Computed values

Calculations on Zn2SnGeO6 in R3 with HSE06 hybrid DFT yield a ΔH_f of -1.61 eV atom⁻¹.
Calculations on a neutral C vacancy in K2MgC2O6 in R-3m (33-atom cell) with GAM yield a computed largest gap near E_F of 2.182 eV and a computed gap between the highest occupied and lowest unoccupied levels of 0.339 eV.
Calculations on a neutral V vacancy (next to 8 V) in V3W in Fm-3m (32-atom cell, W-rich) with PET-OMat-S (machine-learned potential) yield a formation energy E_f of 2.63 eV.
With HISS, we obtain for a neutral Rh-on-Sn antisite in YRh5SnP2 in P4/mmm (36-atom cell) a DOS within ~0.4 eV of E_F of 0.393 states/eV per atom.